Computed values

Formula  System  Theory  Remark  Result
amorphous In-Ga-Zn oxide (In:Ga:Zn = 2:1:1)  O atom (of a hydroxyl; neighbours In at 2.16 Å (which has 5 O), In at 2.22 Å (6 O); H at 0.980 Å; 0.98 Å from the defect) at interstitial H (charge +1; as a hydroxyl; nearest metals Zn at 2.5 Å, In at 2.6 Å, In at 2.7 Å, In at 2.9 Å and In at 3.2 Å), 1 eV broadening, energy scale calibrated to ZnO's measured peak  r²SCAN with half a core hole  such values missed their lab check; a learned potential made the glass  rising-edge energy at 0.25 Mb in the O K-edge absorption spectrum 533.05 eV; O K-edge XAS centroid (528–548 eV) 539.51 eV; O K-edge XANES peak energy (peak 1 of 3) 534.9 eV; O K-edge absorption peak energy (2nd of 3 peaks) 537.8 eV; O K-edge absorption peak energy (3rd of 3 peaks) 541.0 eV
a-InGaZnO4 obtained at a quenching rate of 270 K ps⁻¹  random O atom, defect-free  r²SCAN with half a core hole  such values missed their lab check; a learned potential made the glass  mean of 32 site-resolved O K-edge NEXAFS onsets (threshold of 0.25 Mb, spectra broadened by 1 eV and calibrated to the experimental peak of ZnO) 531.85 eV; O K-edge XANES onset energy (minimum across 32 sites, 0.25 Mb cross-section criterion, 1 eV broadening, energy scale aligned with the measured ZnO peak) 530.56 eV; max E_onset of the O K edge (32 sites, σ_abs = 0.25 Mb, broadening 1 eV, aligned to exp. ZnO peak) 532.93 eV; O K-edge NEXAFS onset scatter (1σ, N = 32 sites) 0.54 eV; average O K-edge XAS onset for the 5 atoms with 2 In and 1 Ga nearest neighbors (σ_abs = 0.25 Mb, 1 eV broadening, calibrated against the measured peak of ZnO) 531.57 eV; average O K-edge XAS onset for the 3 atoms with 1 In and 2 Ga nearest neighbors (σ_abs = 0.25 Mb, 1 eV broadening, calibrated against the measured peak of ZnO) 532.38 eV
amorphous In2O3  O atom (neighbours In at 2.07 Å (which has 5 O), In at 2.17 Å (6 O), In at 2.24 Å (6 O); 2.66 Å from the defect) at an O vacancy (charge +2; the missing O was bonded to 4 In; nearest metals In at 2.1 Å, In at 2.2 Å, In at 2.3 Å, In at 2.7 Å and In at 3.5 Å), convolved with a 1 eV broadening function, energies calibrated on the observed peak of ZnO  LAK with a full core hole on r²SCAN geometries  such values missed their lab check; a learned potential made the glass; the structure isn't a minimum in HSE06; includes a lasting rearrangement of the glass  rising-edge energy at 0.25 Mb in the O K-edge absorption spectrum 530.71 eV; O K-edge XAS centroid (528–548 eV) 538.16 eV; O K-edge XANES peak energy (peak 1 of 4) 533.2 eV; O K-edge absorption peak energy (2nd of 4 peaks) 535.7 eV; O K-edge absorption peak energy (3rd of 4 peaks) 538.6 eV; O K-edge NEXAFS peak position (4th of 4) 541.0 eV
a-In–Ga–Zn–O with cation ratio In:Ga:Zn = 1:2:1  mean spectrum of 8 random O atoms, defect-free, melt-quenched sample 4, broadened by 1 eV, energy scale aligned to the experimental peak of ZnO  r²SCAN with half a core hole  such values missed their lab check; a learned potential made the glass  rising-edge energy at 0.25 Mb in the O K-edge absorption spectrum 532.19 eV; O K-edge XAS centroid (528–548 eV) 538.89 eV; O K-edge XANES peak energy (peak 1 of 2) 534.8 eV; O K-edge absorption peak energy (2nd of 2 peaks) 537.7 eV
amorphous Ga2O3  O atom (neighbours Ga at 1.87 Å (which has 4 O), Ga at 1.90 Å (4 O), Ga at 1.92 Å (4 O); 2.81 Å from the defect) at an O vacancy (charge 0; the missing O was bonded to 3 Ga; nearest metals Ga at 1.5 Å, Ga at 1.6 Å, Ga at 2.2 Å, Ga at 3.4 Å and Ga at 3.5 Å), convolved with a 1 eV broadening function, energies calibrated on the observed peak of ZnO  r²SCAN with a full core hole  such values missed their lab check; a learned potential made the glass  rising-edge energy at 0.25 Mb in the O K-edge absorption spectrum 533.22 eV; O K-edge XAS centroid (528–548 eV) 538.75 eV; O K-edge XANES peak energy (peak 1 of 2) 534.6 eV; O K-edge absorption peak energy (2nd of 2 peaks) 538.8 eV
a-In–Ga–Zn–O with cation ratio In:Ga:Zn = 1:3:6  O atom (neighbours Ga at 1.87 Å (which has 4 O), Zn at 1.96 Å (4 O), In at 2.17 Å (6 O), Zn at 2.24 Å (5 O)), defect-free, melt-quenched sample 3, broadened by 1 eV, energy scale aligned to the experimental peak of ZnO  r²SCAN with half a core hole  such values missed their lab check; a learned potential made the glass  rising-edge energy at 0.25 Mb in the O K-edge absorption spectrum 532.04 eV; O K-edge XAS centroid (528–548 eV) 539.04 eV; O K-edge XANES peak energy (peak 1 of 2) 534.7 eV; O K-edge absorption peak energy (2nd of 2 peaks) 539.1 eV
a-In–Ga–Zn–O with cation ratio In:Ga:Zn = 3:1:1  O atom (neighbours In at 2.09 Å (which has 5 O), In at 2.11 Å (6 O), In at 2.14 Å (6 O)), defect-free, melt-quenched sample 4, broadened by 1 eV, energy scale aligned to the experimental peak of ZnO  LAK with a full core hole on r²SCAN geometries  such values missed their lab check; a learned potential made the glass  rising-edge energy at 0.25 Mb in the O K-edge absorption spectrum 531.20 eV; O K-edge XAS centroid (528–548 eV) 537.73 eV; O K-edge XANES peak energy (peak 1 of 2) 532.9 eV; O K-edge absorption peak energy (2nd of 2 peaks) 537.7 eV
a-In–Ga–Zn–O with cation ratio In:Ga:Zn = 1:1:2  O atom (neighbours Zn at 1.93 Å (which has 4 O), Zn at 2.01 Å (4 O), Zn at 2.03 Å (4 O), In at 2.11 Å (5 O)), defect-free, melt-quenched sample 2, broadened by 1 eV, energy scale aligned to the experimental peak of ZnO  LAK with a full core hole on r²SCAN geometries  such values missed their lab check; a learned potential made the glass  rising-edge energy at 0.25 Mb in the O K-edge absorption spectrum 532.12 eV; O K-edge XAS centroid (528–548 eV) 538.49 eV; O K-edge XANES peak energy (peak 1 of 3) 534.3 eV; O K-edge absorption peak energy (2nd of 3 peaks) 537.4 eV; O K-edge absorption peak energy (3rd of 3 peaks) 543.2 eV
a-In–Ga–Zn–O with cation ratio In:Ga:Zn = 5:1:3  O atom (neighbours Zn at 1.99 Å (which has 5 O), In at 2.16 Å (5 O), In at 2.18 Å (6 O), In at 2.28 Å (5 O)), defect-free, melt-quenched sample 3, broadened by 1 eV, energy scale aligned to the experimental peak of ZnO  r²SCAN with a full core hole  such values missed their lab check; a learned potential made the glass  rising-edge energy at 0.25 Mb in the O K-edge absorption spectrum 531.46 eV; O K-edge XAS centroid (528–548 eV) 538.40 eV; O K-edge XANES peak energy (peak 1 of 3) 532.7 eV; O K-edge absorption peak energy (2nd of 3 peaks) 535.0 eV; O K-edge absorption peak energy (3rd of 3 peaks) 538.5 eV
amorphous In-Zn-O with In:Zn = 1:3  O atom (neighbours Zn at 1.99 Å (which has 4 O), In at 2.06 Å (4 O), In at 2.18 Å (5 O), In at 2.44 Å (5 O); 2.7 Å from the defect) at an O vacancy (charge 0; the missing O was bonded to 2 In and 1 Zn; nearest metals Zn at 1.6 Å, In at 1.9 Å, In at 2.3 Å, Zn at 2.7 Å and Zn at 3.1 Å), convolved with a 1 eV broadening function, energies calibrated on the observed peak of ZnO  r²SCAN with half a core hole  such values missed their lab check; a learned potential made the glass; it may ionize in a larger cell  rising-edge energy at 0.25 Mb in the O K-edge absorption spectrum 530.92 eV; O K-edge XAS centroid (528–548 eV) 538.18 eV; O K-edge XANES peak energy (peak 1 of 2) 532.8 eV; O K-edge absorption peak energy (2nd of 2 peaks) 536.4 eV
amorphous In-Ga-O with In:Ga = 1:1  O atom (neighbours In at 2.06 Å (which has 5 O), In at 2.08 Å (6 O), In at 2.14 Å (6 O)), defect-free, melt-quenched sample 4, broadened by 1 eV, energy scale aligned to the experimental peak of ZnO  r²SCAN with a full core hole  such values missed their lab check; a learned potential made the glass  rising-edge energy at 0.25 Mb in the O K-edge absorption spectrum 531.40 eV; O K-edge XAS centroid (528–548 eV) 538.20 eV; O K-edge XANES peak energy (peak 1 of 4) 533.2 eV; O K-edge absorption peak energy (2nd of 4 peaks) 536.0 eV; O K-edge absorption peak energy (3rd of 4 peaks) 538.4 eV; O K-edge NEXAFS peak position (4th of 4) 546.0 eV
a-In–Ga–Zn–O with cation ratio In:Ga:Zn = 10:1:1  O atom (neighbours Zn at 1.98 Å (which has 4 O), Zn at 1.99 Å (5 O), In at 2.13 Å (5 O), In at 2.14 Å (5 O)), defect-free, melt-quenched sample 4, broadened by 1 eV, energy scale aligned to the experimental peak of ZnO  r²SCAN with a full core hole  such values missed their lab check; a learned potential made the glass  rising-edge energy at 0.25 Mb in the O K-edge absorption spectrum 531.68 eV; O K-edge XAS centroid (528–548 eV) 538.81 eV; O K-edge XANES peak energy (peak 1 of 4) 534.6 eV; O K-edge absorption peak energy (2nd of 4 peaks) 538.8 eV; O K-edge absorption peak energy (3rd of 4 peaks) 541.2 eV; O K-edge NEXAFS peak position (4th of 4) 543.3 eV
amorphous In-Ga-O with In:Ga = 3:1  O atom (of a hydroxyl; neighbours In at 2.12 Å (which has 5 O), In at 2.28 Å (6 O), In at 2.30 Å (6 O); H at 0.987 Å; 0.99 Å from the defect) at interstitial H (charge +1; as a hydroxyl; nearest metals In at 2.4 Å, Ga at 2.7 Å, In at 2.7 Å, In at 2.8 Å and In at 2.9 Å), convolved with a 1 eV broadening function, energies calibrated on the observed peak of ZnO  r²SCAN with a full core hole  such values missed their lab check; a learned potential made the glass  rising-edge energy at 0.25 Mb in the O K-edge absorption spectrum 533.38 eV; O K-edge XAS centroid (528–548 eV) 539.33 eV; photon energy at the only peak of the oxygen K-edge X-ray absorption spectrum 536.9 eV
amorphous In-Ga-Zn oxide (In:Ga:Zn = 3:1:2)  O atom (neighbours Ga at 1.86 Å (which has 4 O), Ga at 1.96 Å (4 O), In at 2.27 Å (5 O), In at 2.57 Å (6 O); 2.08 Å from the defect) at an O vacancy (charge 0; the missing O was bonded to 1 In, 2 Ga and 1 Zn; nearest metals In at 1.7 Å, Ga at 2.0 Å, Zn at 2.1 Å, Ga at 2.2 Å and In at 3.7 Å), 1 eV broadening, energy scale calibrated to ZnO's measured peak  r²SCAN with a full core hole  such values missed their lab check; a learned potential made the glass; it may ionize in a larger cell  rising-edge energy at 0.25 Mb in the O K-edge absorption spectrum 532.07 eV; O K-edge XAS centroid (528–548 eV) 538.59 eV; O K-edge XANES peak energy (peak 1 of 3) 533.6 eV; O K-edge absorption peak energy (2nd of 3 peaks) 537.3 eV; O K-edge absorption peak energy (3rd of 3 peaks) 541.1 eV
a-In–Ga–Zn–O with cation ratio In:Ga:Zn = 4:2:3  O atom (neighbours Ga at 1.87 Å (which has 4 O), In at 2.22 Å (6 O), In at 2.32 Å (6 O)), defect-free, melt-quenched sample 1, broadened by 1 eV, energy scale aligned to the experimental peak of ZnO  LAK with a full core hole on r²SCAN geometries  such values missed their lab check; a learned potential made the glass  rising-edge energy at 0.25 Mb in the O K-edge absorption spectrum 531.44 eV; O K-edge XAS centroid (528–548 eV) 537.81 eV; O K-edge XANES peak energy (peak 1 of 2) 533.0 eV; O K-edge absorption peak energy (2nd of 2 peaks) 536.6 eV
a-In–Ga–Zn–O with cation ratio In:Ga:Zn = 1:3:2  O atom (of a hydroxyl; neighbours Ga at 1.91 Å (which has 4 O), Ga at 1.95 Å (4 O); H at 0.993 Å; 0.99 Å from the defect) at interstitial H (charge +1; as a hydroxyl; nearest metals Ga at 2.4 Å, Ga at 2.5 Å, Ga at 2.5 Å, Ga at 2.7 Å and In at 3.2 Å), convolved with a 1 eV broadening function, energies calibrated on the observed peak of ZnO  LAK with a full core hole on r²SCAN geometries  such values missed their lab check; a learned potential made the glass  rising-edge energy at 0.25 Mb in the O K-edge absorption spectrum 534.19 eV; O K-edge XAS centroid (528–548 eV) 539.60 eV; O K-edge XANES peak energy (peak 1 of 2) 536.2 eV; O K-edge absorption peak energy (2nd of 2 peaks) 539.1 eV